| Crystal | Symmetry | Functional | Electronic DOS in a window of about ±0.2 eV centered on the Fermi energy [states/eV per atom] |
|---|---|---|---|
| YGe<sub>3</sub> | Cmcm | HSE06 | 0.265 |